Crystal, Case, Functional, Remark, Activation barrier from the adsorbed reactant [eV], Energy of the transition state relative to the gas-phase reactant [eV]
reaction Rh(C2H4)2(acac)* → Rh(CH3C(O)CHC(CH2)O)(C2H4)2* + H* on Rh(211) precovered with 11.2 B per nm², "1.78 nm² cell, acac: acetylacetonate", optB88-vdW//rev-vdW-DF2, the same calculation in rev-vdW-DF2 missed its lab check on clean surfaces' barriers, 0.79, -2.02